DFT results

Calculations on BiSbF6 [P1, #1] with PBE0 yield a net magnetic moment of 0.00 μB per atom.
With r2SCAN, we obtain for Pb3La10I4 [P31m, #157] a density of 7.44 g/cm³, an energy above competing phases of 40 meV/atom, a cohesive energy of 4.02 eV/atom and a states at Fermi level of 0.60 per eV per atom.
Calculations on TcCa2As2 [Ibam, #72] with r2SCAN yield a formation energy of -0.87 eV per atom.
Calculations on AlPdLu [P-62m, #189] with PBEsol yield a formation energy of -0.87 eV per atom.